Compound & System & Method & Remark & Quadrupole coupling C_Q of ¹⁷O [MHz] \\
\hline
amorphous InGaZnO4 (cooled at 270 K/ps) & O atom (bonded to 3 In and 1 Zn; 3.22 Å from the defect) at interstitial H (charge -1; as H on metal; nearest metals Zn at 1.7 Å, In at 1.8 Å, Ga at 2.5 Å, Zn at 3.3 Å and Zn at 3.3 Å) & LAK on r²SCAN geometries & such values missed their lab check; a learned potential made the glass; usually not the lowest form at this charge & -1.26 \\